Simulation summary

* Cu(111) (clean surface), reaction Ir(MeCp)(chd) → Ir(chd)* + MeCp* (Ir(MeCp)(chd) = (1,3-cyclohexadiene)(methylcyclopentadienyl)iridium) at a full inhibitor layer of aniline (bound by aniline → C6H6N* + ½ H2; 5.4 per nm²), surface cell area 1.48 nm², p = 10 Pa: transition-state theory on r²SCAN+rVV10 (remark: not checked against measurements; a surface atom is drawn up, over an unknown barrier; from a constrained structure, not a true saddle; with estimated vibrations) lg(A/s⁻¹) for the forward reaction of the adsorbed reactant, T = 250 °C 13.8, log10[k(250 °C)/s⁻¹] for the adsorbed precursor state reacting -21.8